H₇LaNi (space group No. 194) was studied in r2SCAN, where its ρ equals 4.80 g/cm^3, its energy relative to competing phases equals 95 meV/atom and its E_coh per atom equals 3.06 eV per atom.

Within r2SCAN, Cu2ZnO3 (space group F222) is found to have a ρ of 5.99 g/cm^3, an energy relative to competing phases of 39 meV/atom and an E_coh per atom of 3.98 eV per atom.

Within r2SCAN, Ag₂NbO₆Ru (space group No. 148) is found to have a ρ of 6.41 g/cm^3.

RbTaB2O6 (space group Pmn21) was studied in r2SCAN, where its ρ equals 4.56 g/cm^3, its energy relative to competing phases equals -25 meV/atom and its E_coh per atom equals 6.59 eV per atom.

Within r2SCAN, NaGdPd2F8 (space group I422) is found to have a ρ of 5.60 g/cm^3, an energy relative to competing phases of 26 meV/atom and an E_coh per atom of 4.35 eV per atom.

Within r2SCAN, TaGe2 (space group P6222) is found to have a ρ of 11.26 g/cm^3, an energy relative to competing phases of 26 meV/atom, an E_coh per atom of 5.44 eV per atom and a total density of states (TDOS) at EF of 0.39 per eV per atom. Measurements on TaGe2 (P6222) find a density of 11.392 g/cm³ (CrSi2 type, X-ray density).

EuGaIrSn (space group No. 36) was studied in LDA, where its ρ equals 11.05 g/cm^3 and its total density of states (TDOS) at EF equals 1.10 per eV per atom.

CoCr₅O₉ (space group No. 147) was studied in r2SCAN+U, where its ρ equals 5.39 g/cm^3 and its energy relative to competing phases equals 37 meV/atom.

Cs₅GdO₄ (space group No. 82) was studied in PBE, where its ρ equals 4.90 g/cm^3, its energy relative to competing phases equals 18 meV/atom and its E_coh per atom equals 3.57 eV per atom.

Br₂Cs₂Hg₃I₆ (space group No. 8) was studied in r2SCAN, where its ρ equals 4.89 g/cm^3, its energy relative to competing phases equals 10 meV/atom and its E_coh per atom equals 1.87 eV per atom.

AsHgNa (space group No. 186) was studied in r2SCAN, where its ρ equals 7.34 g/cm^3, its energy relative to competing phases equals 2 meV/atom, its E_coh per atom equals 1.81 eV per atom and its total density of states (TDOS) at EF equals 0.03 per eV per atom.

Within r2SCAN+U, FeO₄Ti₂ (space group No. 15) is found to have a ρ of 4.50 g/cm^3 and an energy relative to competing phases of 150 meV/atom.

Within r2SCAN, CuInTe2 (space group I-42d) is found to have a ρ of 5.94 g/cm^3 and an energy relative to competing phases of -46 meV/atom. As measured, CuInTe2 (I-42d) has a density of 6.1 g/cm³ (chalcopyrite).

Co₂Ga₃Mn₂ (space group No. 139) was studied in r2SCAN, where its ρ equals 8.10 g/cm^3, its E_coh per atom equals 3.65 eV per atom and its total density of states (TDOS) at EF equals 0.44 per eV per atom.

Zr5Ti3Mo2Cu2 (space group P4mm) was studied in r2SCAN, where its ρ equals 6.94 g/cm^3, its E_coh per atom equals 5.18 eV per atom and its total density of states (TDOS) at EF equals 1.067 per eV per atom.

AsCrKO₆ (space group No. 2) was studied in r2SCAN+rVV10, where its ρ equals 3.72 g/cm^3 and its E_coh per atom equals 4.43 eV per atom.

Mg₆O₆S (space group No. 3) was studied in r2SCAN+rVV10, where its ρ equals 3.30 g/cm^3 and its E_coh per atom equals 5.12 eV per atom.

Within r2SCAN+U, LiCo2O4 (space group P2/m) is found to have a ρ of 4.83 g/cm^3 and an energy relative to competing phases of 49 meV/atom.

BaO₅Si₂ (space group No. 36) was studied in PBE, where its ρ equals 3.51 g/cm^3 and its E_coh per atom equals 6.20 eV per atom. Experiment gives BaO5Si2 (phase not stated) a density of 3.7 g/cm³ (orthorhombic).

CdMg₂Sb₂ (space group No. 8) was studied in r2SCAN+rVV10, where its ρ equals 4.63 g/cm^3 and its E_coh per atom equals 2.41 eV per atom.

Tc₂Zr (space group No. 227) was studied in r2SCAN, where its ρ equals 9.35 g/cm^3, its E_coh per atom equals 6.40 eV per atom and its total density of states (TDOS) at EF equals 1.18 per eV per atom.

Within r2SCAN, FK₃O₄Se (space group No. 140) is found to have a ρ of 3.06 g/cm^3, an energy relative to competing phases of 0 meV/atom and an E_coh per atom of 3.78 eV per atom.

BaZn₂ (space group No. 74) was studied in PBEsol, where its ρ equals 6.08 g/cm^3 and its total density of states (TDOS) at EF equals 0.58 per eV per atom.

Within PBE, TaNb4B5 (space group Cmcm) is found to have a ρ of 8.80 g/cm^3, an energy relative to competing phases of -1 meV/atom, an E_coh per atom of 7.54 eV per atom and a total density of states (TDOS) at EF of 0.25 per eV per atom.

Within r2SCAN+U+rVV10, 1T-MnO2 (space group P-3m1) is found to have a ρ of 4.60 g/cm^3. Experimentally, MnO2 (pyrolusite, P42/mnm) has a density of 5 g/cm³.

Within r2SCAN, BBe₂F₂LiO₃ (space group No. 9) is found to have a ρ of 2.43 g/cm^3 and an E_coh per atom of 5.84 eV per atom.

BeIrTa (space group No. 62) was studied in PBE, where its ρ equals 15.66 g/cm^3, its E_coh per atom equals 6.97 eV per atom and its total density of states (TDOS) at EF equals 0.53 per eV per atom.

Within PBE, Hf₃La₄O₁₂ (space group No. 148) is found to have a ρ of 8.04 g/cm^3, an energy relative to competing phases of 52 meV/atom and an E_coh per atom of 7.34 eV per atom.

AsCsHfMnS₂ (space group No. 63) was studied in r2SCAN+rVV10, where its ρ equals 5.49 g/cm^3 and its E_coh per atom equals 4.67 eV per atom.

CuGe₂NaY₂ (space group No. 26) was studied in PBEsol, where its ρ equals 5.62 g/cm^3 and its total density of states (TDOS) at EF equals 0.19 per eV per atom.

As₂O₃ (space group No. 5) was studied in r2SCAN+rVV10, where its ρ equals 3.68 g/cm^3, its energy relative to competing phases equals 31 meV/atom and its E_coh per atom equals 4.20 eV per atom. Experimentally, As2O3 (arsenolite, Fd-3m) has a density of 3.87 g/cm³ (298 K, X-ray density). Experimentally, As2O3 (phase not stated) has a cohesive energy of 4.16 eV per atom (heats of formation).

Within r2SCAN, Ba₁₃In₄Ni₂ (space group No. 71) is found to have a ρ of 4.08 g/cm^3, an energy relative to competing phases of 122 meV/atom, an E_coh per atom of 2.56 eV per atom and a total density of states (TDOS) at EF of 0.64 per eV per atom.